{"formula": "gas-phase dissociation AuCl(CNMe) → Au(CNMe) + Cl", "case": "CNMe: methyl isocyanide", "xc": "CCSD(T)//ωB97X-D3(BJ)", "remark": "not checked against measurements", "bond dissociation energy at 0 K [eV]": 4.73}
{"formula": "gas-phase dissociation BH(OMe) → B(OMe) + H", "xc": "r²SCAN-D4//ωB97X-D3(BJ)", "remark": "not checked against measurements", "bond dissociation energy at 0 K [eV]": 2.63}
{"formula": "the gas-phase dissociation ScCl2(SH) → ScCl(SH) + Cl", "xc": "CCSD(T)//ωB97X-D3(BJ)", "remark": "not checked against measurements", "bond dissociation energy at 0 K [eV]": 5.32}
{"formula": "gas-phase dissociation MgCl(OSiMe3) → MgCl + OSiMe3", "xc": "PBE0-D3(BJ)//ωB97X-D3(BJ)", "remark": "not checked against measurements", "bond dissociation energy at 0 K [eV]": 4.66}
{"formula": "the gas-phase dissociation LaF → La + F", "xc": "PBE0-D3(BJ)//ωB97X-D3(BJ)", "remark": "not checked against measurements; includes a large, rough spin-orbit shift; an atom's spin-orbit lowering may be too small", "bond dissociation energy at 0 K [eV]": 6.51}
{"formula": "the gas-phase dissociation RhOF2 → RhOF + F", "xc": "r²SCAN-D4//ωB97X-D3(BJ)", "remark": "not checked against measurements", "bond dissociation energy at 0 K [eV]": 3.88}
{"formula": "the gas-phase dissociation Zr(CH2tBu)Cl3 → Zr(CH2tBu)Cl2 + Cl", "xc": "ωB97M-V//ωB97X-D3(BJ)", "remark": "not checked against measurements", "bond dissociation energy at 0 K [eV]": 5.10}
{"formula": "gas-phase dissociation WCl5(NHMe2) → WCl4(NHMe2) + Cl", "xc": "PBE0-D3(BJ)//ωB97X-D3(BJ)", "remark": "not checked against measurements", "bond dissociation energy at 0 K [eV]": 2.74}
{"formula": "the gas-phase dissociation Sn(iPr) → Sn + iPr", "xc": "ωB97M-V//ωB97X-D3(BJ)", "remark": "not checked against measurements; an atom's spin-orbit lowering may be too small", "bond dissociation energy at 0 K [eV]": 1.84}
{"formula": "the gas-phase dissociation Ti(MeCp)I3 → TiI3 + MeCp", "xc": "r²SCAN-D4//ωB97X-D3(BJ)", "remark": "not checked against measurements; the double hybrid and the other functionals disagree", "bond dissociation energy at 0 K [eV]": 3.29}
{"formula": "F atom loss from gaseous IrH₂F₂ to form IrH₂F", "xc": "PBE0-D3(BJ)//ωB97X-D3(BJ)", "remark": "not checked against measurements", "bond dissociation energy at 0 K [eV]": 4.14}
{"formula": "gas-phase dissociation ZrEtCl2 → ZrEtCl + Cl", "xc": "CCSD(T)//ωB97X-D3(BJ)", "remark": "not checked against measurements; a ground state's spin is unsure", "bond dissociation energy at 0 K [eV]": 5.40}
{"formula": "gas-phase dissociation InEt2Cl → InEt2 + Cl", "xc": "B2GP-PLYP-D3(BJ)//ωB97X-D3(BJ)", "remark": "not checked against measurements", "bond dissociation energy at 0 K [eV]": 4.32}
{"formula": "Ir(OAc)₂ → Ir(OAc) + OAc (gas phase)", "xc": "r²SCAN-D4//ωB97X-D3(BJ)", "remark": "not checked against measurements; a ground state's spin is unsure", "bond dissociation energy at 0 K [eV]": 4.93}
{"formula": "H atom loss from gaseous GeH(CF₃) to form Ge(CF₃)", "xc": "B2GP-PLYP-D3(BJ)//ωB97X-D3(BJ)", "remark": "not checked against measurements", "bond dissociation energy at 0 K [eV]": 2.85}
{"formula": "the gas-phase dissociation Sn(CF3) → Sn + CF3", "xc": "PBE0-D3(BJ)//ωB97X-D3(BJ)", "remark": "not checked against measurements; an atom's spin-orbit lowering may be too small", "bond dissociation energy at 0 K [eV]": 2.19}
{"formula": "gas-phase dissociation IrMeCl3 → IrMeCl2 + Cl", "xc": "ωB97M-V//ωB97X-D3(BJ)", "remark": "not checked against measurements", "bond dissociation energy at 0 K [eV]": 2.33}
{"formula": "the gas-phase dissociation TaF2(OH) → TaF2 + OH", "xc": "CCSD(T)//ωB97X-D3(BJ)", "remark": "not checked against measurements; a ground state's spin is unsure", "bond dissociation energy at 0 K [eV]": 5.60}
{"formula": "the gas-phase dissociation RhI → Rh + I", "xc": "B2GP-PLYP-D3(BJ)//ωB97X-D3(BJ)", "remark": "not checked against measurements; includes a large, rough spin-orbit shift; a ground state's spin is unsure; an atom's spin-orbit lowering may be too small", "bond dissociation energy at 0 K [eV]": 2.64}
{"formula": "BCl₂(OH) → BCl₂ + OH (gas phase)", "xc": "PBE0-D3(BJ)//ωB97X-D3(BJ)", "remark": "not checked against measurements", "bond dissociation energy at 0 K [eV]": 6.13}
{"formula": "RhCl(PF₃)₂ → RhCl(PF₃) + PF₃ (gas phase)", "xc": "ωB97M-V//ωB97X-D3(BJ)", "remark": "not checked against measurements; a ground state's spin is unsure", "bond dissociation energy at 0 K [eV]": 1.83}
{"formula": "the gas-phase dissociation BCl2(OSiH3) → BCl2 + SiH3O", "xc": "CCSD(T)//ωB97X-D3(BJ)", "remark": "not checked against measurements", "bond dissociation energy at 0 K [eV]": 6.45}
{"formula": "gas-phase dissociation CF3C≡CH → CF3CC + H", "case": "parent molecule: 3,3,3-trifluoropropyne", "xc": "PBE0-D3(BJ)//ωB97X-D3(BJ)", "remark": "not checked against measurements", "bond dissociation energy at 0 K [eV]": 5.69}
{"formula": "MoF(NH₂) → MoF + NH₂ (gas phase)", "xc": "r²SCAN-D4//ωB97X-D3(BJ)", "remark": "not checked against measurements", "bond dissociation energy at 0 K [eV]": 3.37}